Simulation summary

MS0 gives Al4GaInSe6 (Cm) (remark: doubtful) an effective mass of electrons of 0.60 m_e.
DFT-r2SCAN gives RbCsTe3 (Cmc21) an effective mass of electrons of 0.46 m_e.
PBEsol+U predicts that hexagonal NiSrO3 (P63/mmc) has an effective mass of electrons of 1.30 m_e.
r2SCAN+rVV10 gives ordered Pb2CdO2Br1.5Cl0.5 (P1) an effective mass of electrons of 0.44 m_e.
DFT-r2SCAN predicts that In3Ga2P5 (Imm2) has an effective mass of electrons of 0.10 m_e.
WC gives ZnNi2SrF8 (Cmmm) (remark: doubtful) an effective mass of electrons of 5.46 m_e.
r2SCAN+D3(BJ) predicts that a 2D sheet of beta-As2Te3 (R-3m) (3-layer stack) has an effective mass of electrons of 0.06 m_e.
DFT-PBEsol gives PbSr4S5 (I4/m) (remark: doubtful) an effective mass of electrons of 0.44 m_e.
r2SCAN+D3(BJ)+SOC predicts that AuAgCs2Cl2Br4 (I4/mmm) has an effective mass of electrons of 0.49 m_e.
DFT-PBEsol gives PtNi3Ti4Ge4 (P-43m) an effective mass of electrons of 0.78 m_e.
HSE06+D3(BJ) predicts that a 2D sheet of AcFBrI (R3m) (layer number N = 1) has an effective mass of electrons of 0.54 m_e.
HSEsol predicts that a sheet of Te2Se (R3m) (2 layers) has an effective mass of electrons of 0.10 m_e.